DFT results

Al₂CaMnO₆ (P2₁/c) by r2SCAN+U => calculated smallest valence-to-conduction band separation at the same k-point 1.97 eV
Cr₂FeO₆ (P4₂/mnm) by r2SCAN+U => E_form -1.8 eV per atom
LiGaS2 (Pna21), (100) surface by r2SCAN => surface energy σ 0.6 J/m2
Pt₄Sb₄Ti₃ (I4̄2m) by r2SCAN => E_form -0.9 eV per atom
NbSn₂Ti (Pm) by r2SCAN => volume per atom 20 Å³/atom
Hf₂N₄V (P6₃/mmc) by r2SCAN => E_form -1.6 eV per atom
Al₄O₁₅Sr₆Y₂ (C2) by r2SCAN => net spin moment 0.0 μB/atom
BaCuGeLiSe₄ (I4̄) by DD-r2SCANH with spin-orbit coupling => calculated energy band gap 1.9 eV
Be2GeON2 (I-4m2) by r2SCAN => volume per atom 8 Å³/atom
SrSi2 (Pnma), (010) surface by r2SCAN => surface energy σ 0.6 J/m2
Bi₂CoTe₅ (C2) by r2SCAN+rVV10 => volume per atom 31 Å³/atom
Ti2Mn3Al (P63/mmc), (10-13) surface by r2SCAN => surface energy σ 2.0 J/m2
B₆S (Pbcm) by HSE06 => calculated energy band gap 3.8 eV
O₃SrTc (Cmc2₁) by r2SCAN => volume per atom 12 Å³/atom
GeO₇Ta₂ (C2/c) by r2SCAN+rVV10 => volume per atom 11 Å³/atom
IrLa₂MnN₄ (P2₁/c) by r2SCAN => E_form -1.0 eV per atom